| formula | space group | case | functional | shortest Cl-Cu interatomic distance [Å] | distance of the chlorine atom from its nominal lattice position [Å] |
|---|---|---|---|---|---|
| copper | Fm-3m, #225 | Mo_Cu–Cl_Cu defect pair, pair at r = 4.92 Å, sites 5.05 Å apart in the undistorted lattice, 1 matrix atom neighbouring both, periodic cell of 108 sites | r2SCAN | 2.41 | 0.15 |